formula  symmetry  system  functional  N(E) within ~0.4 eV of EF [states/eV per atom]  spin polarization around the Fermi energy [%]  net spin magnetisation per cell [μB]  maximum site-projected spin moment [μB]
Co7Pd3  P-6m2  Fe_Co defect (site 3 of 4), 14.3% Fe doping  r2SCAN+rVV10  0.808  -66.03  14.7  3.074